Simulation summary

Within r²SCAN+rVV10//rev-vdW-DF2, the surface reaction H₂O_ads → OH_ads + H_ads on Ir(111) with 7.8 × 10¹⁴ cm⁻² of preadsorbed CO (1.03 nm² cell) (remark: the same calculation in rev-vdW-DF2 missed its lab check on clean surfaces' barriers; the layer rearranges into a higher form than its reference, and a lower one may exist) is found to have a barrier height from the adsorbed reactant to the transition state of 0.96 eV, a reverse activation energy relative to the separately adsorbed products of 0.60 eV and an Ea,app (from the gas-phase reactant) of 0.44 eV.
CHCHCH(a) → CHCHC(a) + H(a) on the Rh(100) facet was studied in optB88-vdW//rev-vdW-DF2 (remark: the same calculation in rev-vdW-DF2 missed its lab check), where its barrier height from the adsorbed reactant to the transition state equals 0.95 eV.